* stannite Cu2HgSnSe4 (space group I-42m), neutral Sn-on-Se antisite, 32-atom cell: HSE06 hybrid DFT calculated E_LUMO − E_HOMO 0.000 eV